Within PBEsol, In3AlN3As (Pmm2) is found to have a near-Fermi-level density of states (DOS, window half-width ≈ 0.2 eV) of 0.111 states/eV per atom.